First-principles data

Q: What does optB88-vdW//rev-vdW-DF2 give for *AlFI₂ → *AlFI + *I on NiAl(100) (Al-terminated) (remark: the same calculation in rev-vdW-DF2 missed its lab check; no saddle, as the path falls straight to the products; the top lies below the separated reactants or products)?
A: The top of the proposed energy profile, referenced to the adsorbed reactant is -0.01 eV and the E_max(proposed path) − E(gas-phase reactant) is -3.06 eV.

Task: estimate the r²SCAN result for Ru migration by the vacancy mechanism in RhAl (space group Pm-3m) (on Rh's site, paired with a vacancy of Rh).
Answer: Bader atomic charge of ruthenium in the transition-state configuration -1.74 e, magnetic moment of Ru at the transition state 0 Bohr magnetons, relaxation volume at the saddle point 1.7 Å³ and minimum Ru-Al distance at the transition state 2.33 Å

Q: What does r²SCAN+rVV10//rev-vdW-DF2 give for SiH₃N(CH₃)₂* dissociation into N(CH₃)₂* and SiH₃* on the Si/Ti-terminated Ti₅Si₃(0001) surface (remark: the same calculation in rev-vdW-DF2 missed its lab check; run without spin, with rev-vdW-DF2's change with spin added; the program warned about an electronic state; it probably has a faster way to split)?
A: The activation energy from the adsorbed reactant is 0.73 eV and the ETS − E(gas-phase reactant) is -2.51 eV.

Q: What does harmonic transition-state theory on r²SCAN+rVV10//rev-vdW-DF2 give for the reaction CH2* → CH* + H* on Al-terminated D023-ZrAl3(110) (remark: the same calculation in rev-vdW-DF2 missed its lab check on barriers)?
A: The log10 kf(200 °C) in s⁻¹ is 0.9, the log10 kf(300 °C) in s⁻¹ is 3.1, the log10 kf(400 °C) in s⁻¹ is 4.6 and the log10 of the reverse rate constant in s⁻¹ at 300 °C, per site at unit coverages is 4.5.

Task: estimate the r²SCAN with semicore states result for an O atom (bonded to 4 In at 2.11 to 2.40 Å) in amorphous indium zinc oxide with an atomic In:Zn ratio of 2:1 (quenched, defect-free, sample ID 5) (remark: such values missed their lab check; a learned potential made the glass).
Answer: electric quadrupole coupling constant C_Q of the O-17 nucleus 2.89 MHz

Task: estimate the PBEsol with a finer k-mesh on r²SCAN+rVV10 geometries result for a shorted capacitor of polar (Pca21) Hf0.5Zr0.5O2 (001) between O-ended RuO2(100) electrodes (8 cation planes thick, ordered alloy, rutile RuO2 strained to fit the film, abrupt single-domain model, polarization counted from cubic fluorite, with 1 O removed for each outermost cation at its top interface, polarized away from the top interface) (remark: the same calculation in HSE06 missed its lab check; an electrode reconstructed; sensitive to spin).
Answer: electron Schottky barrier height with polarization pointing away from the interface 1.89 eV, electron Schottky barrier height with polarization pointing toward the interface 1.49 eV, φBp at the interface where P points from the electrode into the film 2.14 eV and hole barrier height for polarization directed toward the interface 2.54 eV

Task: estimate the HSE06 result for vanadium (V, which isn't a vacancy) on Al's site in alpha-Al2O3 (space group R-3c) (in its lowest form at each charge) (remark: the supercell may bias an open shell's anisotropy; not checked against measurements).
Answer: slope of defect formation energy vs. (001) biaxial tensile strain, charge state +1, Fermi level at VBM 11 meV/%, rate of change of the formation energy with uniaxial-stress tensile strain along [100], q = +1, Fermi energy at the valence band edge, lowest value over orientations -11 meV/% and strain coefficient of the formation energy (tension positive) for uniaxial loading along [100] with free lateral relaxation, most positive over orientations, charge +1, Fermi level at EV 22 meV/%

Task: estimate the rev-vdW-DF2//r²SCAN+rVV10 result for the reaction O(surface) + F2(g) → 2 F(surface) + 1/2 O2(g) on fluorinated anatase TiO2(001), with 4.7 terminal F per nm², after replacing 3.1 O per nm² by 2 F each (1.28 nm² cell) (remark: not checked against measurements; a rebuilt layer, which a real surface needn't reach).
Answer: integral reaction energy at this coverage, averaged from zero coverage -4.24 eV